First-principles data

crystal; symmetry; theory; hole Fröhlich polaron binding energy [meV]; electron Fröhlich polaron binding energy [meV]
orthorhombic BaSbF5; Pbcm, no. 57; r2SCAN; 347; 182
OI-HfO2; -; r2SCAN; 334; 195